[LC-ωPBE-D3(BJ)/SMD//B3LYP-D4] Mo-O bond breaking by acid hydrolysis (H3O⁺, aqueous) in the MoO2(OH)-OMoO2OH cluster model of MoO3, +1 explicit H2O, [etchant] = 1 M, hydrolytic route (remark: this method missed its lab check; in ωB97M-V/SMD it lies below a neighboring minimum, so is no barrier from that side; includes the metal's uptake of water; the metal may hold too few waters; with so few waters the separated reactants lie too high, so the etchant seems too reactive; forms with a further bridge, which can be much lower, were left out): Gibbs energy of the transition state relative to the separated reactants (Mo-O breaks and H transfer, 25 °C) = 52.9 kJ/mol
[ωB97M-V/C-PCM//B3LYP-D4] Si–O scission (cluster: Si(CH3)3-OSiH3, model for: low-k SiCOH, etchant: aq. H3PO4 with H3O⁺), reactants plus 3 explicit H2O, preformed etchant complex conc. 1 M, direct non-adduct route (remark: this method missed its lab check): Gibbs energy of the transition state relative to the separated reactants (Si-O forms, Si-O breaks and 2 H transfers, 25 °C) = 98.2 kJ/mol, Gibbs energy of the product complex relative to the separated reactants (25 °C) = 39.6 kJ/mol